ZrSn2Se3S3 (R3)
functional: HSE06+D3(BJ)
computed Eg^dir: 1.550 eV

rhombohedral K1 Li1 Sb1 Tl1 (#160)
functional: PBEsol+D3(BJ)
formation enthalpy: -0.38 eV atom⁻¹

trigonal Al1 As4 Ga5 Sb2 (#156), +2.4% equibiaxial strain in (0001)
functional: DFT (r2SCAN)
volume: 25.8 Å³/atom

cubic Ir7 Sn1 (#225)
functional: DFT (r2SCAN)
transverse sound velocity vt of the polycrystalline aggregate: 2.957 km/s
Debye temperature (elastic): 399.3 K

α-Hg2MoO4 (#15)
functional: PET-OMat-S+D3(BJ) (machine-learned potential)
volume: 16.6 Å³/atom

tetragonal Bi8 Ni1 Rh2 Zn1 (#139)
functional: PET-OMat-S (machine-learned potential)
volume: 26.2 Å³/atom

Zr3Co2In3 (P-62m)
functional: PET-OMat-S (machine-learned potential)
lowest optical-branch frequency at the BZ center (negative for an imaginary mode): 84.90 cm⁻¹

tetragonal Ge2 Hf2 V1 (#127)
functional: PET-OMat-S (machine-learned potential)
remark: without LO-TO splitting
ω_max(Γ): 273 cm⁻¹

ThSi2-type YSi2, +1% equibiaxial strain in (110)
functional: DFT-LDA
N(E) within ~0.2 eV of EF: 0.383 states/eV per atom
E_strain: 2.134 meV per atom
⟨σ∥⟩ (tension positive): 1.941 GPa

orthorhombic Nb1 Si2 Ti3 (#42)
functional: DFT (r2SCAN)
volume: 15.6 Å³/atom

KTlBr2 (R-3m)
functional: DFT (PBEsol)
compression modulus: 18 GPa

hexagonal Nb1 S1 (#187), +1% equibiaxial strain in (10-10)
functional: HSEsol
N(E) within ~0.2 eV of EF: 0.503 states/eV per atom
average Fermi velocity: 6.954 10⁵ m/s
E_strain: 3.708 meV per atom
⟨σ∥⟩ (tension positive): 4.006 GPa

cubic Br6 K2 Os1 (#225), -1% uniaxial deformation along [111]
functional: hybrid DFT (HSE06)
magnetic moment: 0.22 μ_B/atom

tetragonal Fe2 Ga1 Ni12 Sn1 (#139)
functional: PET-OMat-S (machine-learned potential)
C44: 110.5 GPa
ν_VRH: 0.302
isotropic aggregate VP: 5.650 km/s
transverse sound velocity vt of the polycrystalline aggregate: 3.010 km/s
Debye temperature (elastic): 442.3 K

tetragonal Ag2 Au5 Mg1 (#139), +1.5% equibiaxial strain in (100)
functional: PET-OMAD-S (machine-learned potential)
volume: 17.0 Å³/atom

hexagonal La1 P1 Zn1 (#194)
functional: PET-OMAD-S (machine-learned potential)
formation enthalpy: -0.90 eV atom⁻¹